Crystal, Symmetry, System, Theory, Result
zinc-blende GaAs, F-43m, interstitial Ar, DFT-HSE06, "distance from the Ar atom to its nearest neighbour, Ga (charge 0) 2.62 Å"
wurtzite GaN, P63mc, interstitial Ar, DD-RSH-CAM, "distance from the Ar atom to its nearest neighbour, Ga (charge +2) 2.31 Å; distance from the Ar atom to its nearest neighbour, N (charge +1) 2.12 Å; distance from the Ar atom to its nearest neighbour, Ga (charge 0) 2.14 Å"